Calculated properties

SnPbS₂ [Pmc2₁, no. 26] was studied in AFQMC on cohesion (against r²SCAN+rVV10), where its auxiliary-field quantum Monte Carlo correction to the cohesive energy equals -0.01 eV atom⁻¹.
Within AFQMC on cohesion (against r²SCAN), MgO is found to have an auxiliary-field quantum Monte Carlo correction to the cohesive energy of -0.07 eV atom⁻¹.
Within AFQMC on cohesion (against r²SCAN), Al₂HgSb₂O₇ [R32, no. 155] is found to have an auxiliary-field quantum Monte Carlo correction to the cohesive energy of 0.01 eV atom⁻¹.
Within AFQMC on cohesion (against r²SCAN), chalcopyrite CdSiP₂ is found to have an auxiliary-field quantum Monte Carlo correction to the cohesive energy of 0.08 eV atom⁻¹.
Within AFQMC on cohesion (against r²SCAN), thortveitite-type Cd₂As₂O₇ is found to have an auxiliary-field quantum Monte Carlo correction to the cohesive energy of 0.04 eV atom⁻¹.
Within AFQMC on cohesion (against r²SCAN), AlAsO₄ [I4̄, no. 82] is found to have an auxiliary-field quantum Monte Carlo correction to the cohesive energy of 0.04 eV atom⁻¹.
RbSrI3 [Cmcm] was studied in AFQMC on cohesion (against r²SCAN+rVV10), where its auxiliary-field quantum Monte Carlo correction to the cohesive energy equals -0.05 eV atom⁻¹.
scheelite-type ZrGeO₄ was studied in AFQMC on cohesion (against r²SCAN), where its auxiliary-field quantum Monte Carlo correction to the cohesive energy equals 0.10 eV atom⁻¹.
Ga₂SiTe [I4̄2d, no. 122] was studied in AFQMC on cohesion (against r²SCAN), where its auxiliary-field quantum Monte Carlo correction to the cohesive energy equals 0.09 eV atom⁻¹.
Within AFQMC on cohesion (against r²SCAN), Li₄B₂O₅ [C2/c, no. 15] is found to have an auxiliary-field quantum Monte Carlo correction to the cohesive energy of 0.00 eV atom⁻¹.
Within AFQMC on cohesion (against r²SCAN+rVV10), CaPbSe2 [P4/mmm] is found to have an auxiliary-field quantum Monte Carlo correction to the cohesive energy of -0.13 eV atom⁻¹.
Within AFQMC on cohesion (against r²SCAN), ordered Al₂CSe₀.₅S₀.₅ [R3m, no. 160] is found to have an auxiliary-field quantum Monte Carlo correction to the cohesive energy of 0.03 eV atom⁻¹.